DFT results

Q: What does r2SCAN+rVV10 shifted to the HSE06 gap give for CsSmMgCl6 (space group P312, No. 149)?
A: The index of refraction at 589 nm for light polarized perpendicular to the c-axis is 1.65 and the index of refraction along c at a wavelength of 589 nm is 1.63.

Task: estimate the r2SCAN+rVV10 shifted to the HSE06 gap result for C3H5N3S (space group P21/c, No. 14).
Answer: refractive index at 589 nm for light polarized at 45° to a 1.62, n (E ∥ b, λ = 589 nm) 1.87 and refractive index (589 nm, 16° from c) 1.91

Task: estimate the r2SCAN shifted to the HSE06 gap result for SrErNpO6 (space group P-31c, No. 163).
Answer: index of refraction at 589 nm for light polarized perpendicular to the c-axis 2.11 and index of refraction along c at a wavelength of 589 nm 1.94

Q: What does r2SCAN shifted to the HSE06 gap give for GdTa3O9 (space group Pnma, No. 62)?
A: The refractive index n along [100] at λ = 589 nm is 2.22, the n (E ∥ b, λ = 589 nm) is 2.29 and the index of refraction along c at a wavelength of 589 nm is 2.20.

Q: What does r2SCAN+rVV10 shifted to the HSE06 gap give for KY3Ag2Se6 (space group C2/m, No. 12)?
A: The refractive index at 589 nm for light polarized at 27° to a is 2.67, the refractive index (589 nm, 42° from c) is 2.78 and the n (E ∥ b, λ = 589 nm) is 2.81.

Task: estimate the r2SCAN+rVV10 shifted to the HSE06 gap result for ScPSe2S2 (space group P-1, No. 2).
Answer: refractive index (589 nm, 33° from c) 2.60, n(589 nm) at 31° from the b axis 2.76 and refractive index at 589 nm for light polarized at 4° to a 2.96

Q: What does r2SCAN+U+rVV10 shifted to the HSE06 gap give for Tl2MnUCl8 (space group P2/m, No. 10)?
A: The refractive index at 589 nm for light polarized at 34° to a is 1.82, the n (E ∥ b, λ = 589 nm) is 1.89 and the refractive index (589 nm, 34° from c) is 1.95.

Task: estimate the r2SCAN+U+rVV10 shifted to the HSE06 gap result for Rb2NaTiCl6 (space group C2/m, No. 12).
Answer: refractive index at 589 nm for light polarized at 28° to a 1.71, n (E ∥ b, λ = 589 nm) 1.72 and refractive index (589 nm, 29° from c) 1.73

Task: estimate the r2SCAN+rVV10 shifted to the HSE06 gap result for Tl3Sr2USe6 (space group C2/m, No. 12).
Answer: refractive index at 589 nm for light polarized at 21° to a 3.05, n(589 nm) at 19° from the b axis 3.09 and refractive index (589 nm, 28° from c) 3.29

Q: What does r2SCAN+rVV10 shifted to the HSE06 gap give for RbKSn2Br6 (space group R3)?
A: The index of refraction at 589 nm for light polarized perpendicular to the c-axis is 2.27 and the index of refraction along c at a wavelength of 589 nm is 2.17.

Q: What does r2SCAN+rVV10 shifted to the HSE06 gap give for Ca8AuSb5 (space group I-4)?
A: The index of refraction at 589 nm for light polarized perpendicular to the c-axis is 3.86 and the index of refraction along c at a wavelength of 589 nm is 3.30.

Task: estimate the r2SCAN shifted to the HSE06 gap + SOC result for LiTlPbCl4 (space group P21/m, No. 11).
Answer: n (E ∥ b, λ = 589 nm) 2.07, refractive index (589 nm, nearly ⊥ bc plane) 2.11 and refractive index (589 nm, 4° from c) 2.20